Calculations on the reaction O-H* + MoO2Cl2 → O-MoO2Cl* + HCl on wurtzite-structure (B4) CoO(0001) with 5.7 bridging OH per nm², standing in for the native oxide of cobalt (surface cell area 1.40 nm², p = 10 Pa) with transition-state theory on rev-vdW-DF2//r2SCAN+rVV10 (remark: this method missed its lab check on sticking probabilities; a lower path may exist; a structure isn't fully relaxed; includes a rearrangement of the surface; other bonds change too; the adsorbed product is no minimum; this method nearly closes the oxide's gap) yield a log10 of the net rate per site in s⁻¹, ignoring competing reactions (150 °C) of -3.6, a log10 of the net rate per site in s⁻¹, ignoring competing reactions (250 °C) of -0.6, a log10 of the net rate per site in s⁻¹, ignoring competing reactions (350 °C) of 1.4 and a log10 of the net rate per site in s⁻¹, ignoring competing reactions (450 °C) of 2.9.
With PBE0-D3(BJ)/SMD//B3LYP-D4, we obtain for the breaking of the silicon-silicon bond in Si(SiH₃)(OH)₂-SiH₃ (a molecular model of silicon) by the F⁻ ion in water (3 additional explicit water molecules, 1 M etchant, associative mechanism) (remark: this method missed its lab check) a Gibbs energy of the reactant complex relative to the separated reactants (25 °C) of 10.4 kJ/mol, a Gibbs energy of the first transition state relative to the separated reactants (Si-F forms, 25 °C) of 45.7 kJ/mol, a Gibbs energy of the first intermediate relative to the separated reactants (adduct, 25 °C) of 33.1 kJ/mol, a Gibbs energy of the second transition state relative to the separated reactants (Si-Si breaks, 25 °C) of 48.8 kJ/mol, a Gibbs energy of the second intermediate relative to the separated reactants (with the bond broken and a new group on the center, 25 °C) of 25.5 kJ/mol and a Gibbs energy of the third transition state relative to the separated reactants (H transfer, 25 °C) of 25.1 kJ/mol.
Calculations on a Zn atom (bonded to 4 O at 1.95 to 2.01 Å) in a-InGaZnO (In:Ga:Zn = 4:2:3) (defect-free, melt-quenched sample 5) with HSE06 on r2SCAN geometries (remark: such values missed their lab check; a learned potential made the glass) yield a quadrupole coupling C_Q of ⁶⁷Zn of 29.3 MHz.
With rev-vdW-DF2, we obtain for the band of the Si-H stretch of SiH bonded to three Si (one mode per cell) at the reacting site after the step SiH4(g) → SiH3* + H* (at two neighbouring top atoms (bare Si and bare Si)) on H-terminated Si(111) (apart from the reaction site) (slab model with a cell area of 1.2 nm²) (remark: the product may have lower forms) a harmonic wavenumber of 2068 cm-1.
Calculations on a Zn atom (bonded to 4 O at 1.91 to 2.12 Å) in amorphous InGaZnO₄ cooled from the melt at 270 K/ps (defect-free, melt-quenched sample 1) with r²SCAN (remark: such values missed their lab check; a learned potential made the glass) yield a quadrupole coupling C_Q of ⁶⁷Zn of -20.0 MHz and a field-gradient asymmetry η of 0.70.
Calculations on the gas-phase dissociative ionization e⁻ + SnCl2(OH2) → SnCl2⁺ + H2O + 2 e⁻ with r2SCAN-D4//ωB97X-D3(BJ) (remark: not checked against measurements) yield a thermochemical threshold energy at 0 K of 10.50 eV.
With HSE06-D3(BJ)//r2SCAN+rVV10, we obtain for the reaction Si* + F* + HBr(g) → SiBr* + HF(g) at a top Si atom (originally bonded to 3 O and 1 F) on a-SiO₂ with 4.1 F/nm² (in-plane supercell area: 1.45 nm2) (remark: not checked against measurements; one patch of a glass that a learned potential made) a reaction energy of the ligand's uptake of 0.52 eV.
With PBE0-D3(BJ)//ωB97X-D3(BJ), we obtain for the gas-phase dissociation SnH2(NHMe2) → SnH(NHMe2) + H (remark: not checked against measurements) a bond dissociation energy at 0 K of 2.67 eV.
Calculations on the AlBr₂I* → AlBrI* + Br* step on the Al-terminated γ-TiAl(110) slab with optB88-vdW//rev-vdW-DF2 (remark: this method puts whole depositions too far uphill) yield a reaction energy (each species adsorbed separately) of 0.02 eV.
With r2SCAN+rVV10, we obtain for polar orthorhombic (Pca21) HfO2 ((101) film at +1% biaxial strain) a mean Bader charge of Hf of 2.73 e and a mean Bader charge of O of -1.37 e.
Calculations on the gas-phase reaction RhF3 + NH3 → RhF2(NH2) + HF with transition-state theory on PBE0-D3(BJ)//ωB97M-V (remark: not checked against measurements; the saddle lies below the separated products; a ground state's spin is unsure; the reactants first form a complex; the barrier from the reactants' complex may be much higher; at the collision or kT/h limit) yield a log10 of the rate per molecule in s⁻¹ under 100 Pa of the co-reactant (400 °C) of 6.9.
Calculations on the γ-line for a rigid shift of 1/2[11̄0] on the (111) plane of BN (space group F4̄3m) (on the shuffle plane, slip plane compressed equibiaxially by 2%) with HSE06 on r2SCAN geometries (remark: not checked against measurements) yield a unstable stacking fault energy (relaxed only along the normal) of 7802 mJ/m².
Calculations on the reactant complex of the gas-phase abstraction Ni(EtCp)2 + OH → Ni(cyclo[C(CHCH3)CHCHCHCH])(EtCp) + H2O (doublet spin state) with PW6B95-D3(BJ)//ωB97X-D3(BJ) (remark: not checked against measurements) yield an enthalpy at 298 K relative to the separated reactants of -103.8 kJ/mol.
Calculations on Cl diffusion along the bcc Mo Σ3[11̄0](112) STGB with r²SCAN (remark: this method missed its lab check) yield an activation energy including any defect formation (along [1-10]) of 2.45 eV, an activation energy including any defect formation (along [11-1]) of 2.47 eV, an activation energy in the easiest direction minus the bulk's of -0.62 eV and an activation energy in the easiest direction minus the bulk's, plus the segregation energy of -1.25 eV.
With ωB97X-D3(BJ), we obtain for the gas-phase oxidative addition Ir(MeCp) + SiH2Cl2 → IrH(SiHCl2)(MeCp) a Si-H distance (broken bond, in the product) of 2.45 Å, a Si-H Mayer bond order (broken bond, in the product) of 0.10, a Ir-Si distance (new bond in the product) of 2.23 Å, a Ir-Si Mayer bond order (new bond in the product) of 1.09, a Ir-H distance (new bond in the product) of 1.60 Å and a Ir-H Mayer bond order (new bond in the product) of 0.83.
With r2SCAN+rVV10, we obtain for the reaction N-H* + Hf(OiPr)4 → N-Hf(OiPr)3* + iPrOH (Hf(OiPr)4 = tetraisopropoxohafnium) on OH/NH-covered β-Si₃N₄(0001), with 6.0 OH nm⁻² and 6.0 NH nm⁻² (1.50 nm² periodic slab model) (remark: the slab has a lower form) a H-O distance at the transition state (a bond that the reaction forms) of 1.05 Å, a Hf-N distance at the transition state (a bond that the reaction forms) of 3.22 Å, a N-H distance at the transition state (a bond that the reaction breaks) of 1.60 Å and a lower bound on the transition state's imaginary frequency of 36 cm-1.
Calculations on bis(ethylcyclopentadienyl)ruthenium adsorbed on a full inhibitor layer of 3-hexyne (bound by hexyne → C6H9* + ½ H2; 2.7 per nm²), less one molecule per cell, on pristine Cu(111) (1.48 nm² periodic slab model) with transition-state theory on rev-vdW-DF2//r2SCAN+rVV10 (remark: not checked against measurements; with estimated vibrations) yield a Arrhenius activation energy of molecular desorption (250 °C) of 0.78 eV, a log10 of the rate constant of molecular desorption in s⁻¹ (150 °C) of 8.9, a log10 of the rate constant of molecular desorption in s⁻¹ (250 °C) of 10.7 and a log10 of the rate constant of molecular desorption in s⁻¹ (350 °C) of 11.9.
With r²SCAN, we obtain for Ti substituting for Al at the Σ5 (310)[001] symmetric tilt grain boundary in L12 Al3Sc (0.95 solute atoms per nm²) (remark: the functionals differ on the solute's moment) a magnetic moment of the Ti solute of 0.53 μB.
With r2SCAN+rVV10 with HSE06 band edges, we obtain for a H substitutional on As in cubic AsIn (space group F4̄3m) (remark: spin-orbit coupling matters here, and is left out; a charge may not be stable; a lower state may be missing; this method missed its lab check) a transition level above valence band (+2/0) of 0.33 eV and a transition level below conduction band (+2/0) of 0.10 eV.
Calculations on a surface Ta atom (bonded to 5 N, and to Cl of the adsorbate; 0.6 Å below the adsorbate-free surface's top heavy atom) beside reacted ClF3 (split into Cl (on Ta) and 3 × F (on Ta)) on clean, distorted cubic TaN(100) surface (0.65 nm⁻² coverage) with r2SCAN on r2SCAN+rVV10 geometries (remark: the thin slab distorts; the surface is metastable, as it has a lower form; other products may be lower) yield a Bader charge of Ta (ground state) of 2.09 e and a Bader charge of Ta (with the core hole, counting its charge) of 1.58 e.
Calculations on the reaction Ru(acac)2(CO)2 → Ru(acac)2(CO)* + CO* (Ru(acac)2(CO)2 = bis(acetylacetonato)dicarbonylruthenium) at a full inhibitor layer of (dimethylamino)trimethylsilane (bound by SiMe3(NMe2) → SiC5H14N* + ½ H2; 1.9 per nm²) on pristine Ru(0001) (1.57 nm² periodic slab model) with r2SCAN+rVV10 (remark: not checked against measurements; a lower path may exist; the inhibitors move aside, over an unknown barrier; the top may be a constrained point on the way into the layer) yield a transition-state energy (relative to the separated reactants) of -0.14 eV and a shift of the transition-state energy by the inhibitor (inhibited less uninhibited surface, each at its best site) of 3.67 eV.
With PBEsol ΔSCF on HSE06 geometries, we obtain for an N atom (bonded to 3 Si at 1.69 to 1.71 Å; 1.2 Å into the amorphous Si3N4 from the interface) in a stack of a-Al₂O₃/a-Si₃N₄ stack (remark: atoms' shifts narrowly missed their lab check; one small model of the interface) a core-level N 1s binding-energy shift (relative to the mean line inside the amorphous Si3N4) of 0.20 eV, an initial-state part of the N 1s shift (relative to the mean line inside the amorphous Si3N4) of -0.04 eV and a final-state (screening) part of the N 1s shift (relative to the mean line inside the amorphous Si3N4) of 0.24 eV.
With r2SCAN+rVV10, we obtain for tricarbonyl(cycloheptatriene)molybdenum adsorbed on a full inhibitor layer of 3-hexyne (bound by hexyne → C6H9* + ½ H2; 3.4 per nm²) on bare W(110) (1.48 nm² cell) (remark: not checked against measurements) a molecular adsorption energy (negative if bound) of -0.63 eV.
With PBEsol ΔSCF on r2SCAN+rVV10 geometries, we obtain for a C atom (in C6H5S; bonded to H and 2 C; one of 5 alike) of reacted PhSH (split into C6H5S (on Zr) and H (on O)) on hydroxylated (1̄11) face of monoclinic-phase ZrO₂ bearing 4.5 bridging OH groups per square nanometer (0.75 nm⁻² coverage) (remark: its lab check passed, but had no case like this; other products may be lower) a core-level C 1s binding energy (from the vacuum level of the adsorbate-free surface, calibrated to one measured line) of 288.95 eV.